Simulation summary

CuFeCoSnGe (space group Pmma, #51) (spins up-up-down-down) was studied in DFT-r2SCAN (remark: doubtful), where its total energy with respect to the ferromagnetically initialised state equals 39.58 meV per Fe atom.